Re at the Σ7 (321)[-111] STGB of bcc Mo, one solute atom per 0.93 nm² by r²SCAN (remark: this method missed its lab check) -> segregation energy at the most stable site, relative to a substitutional site in bulk Mo (negative = favorable segregation) -0.36 eV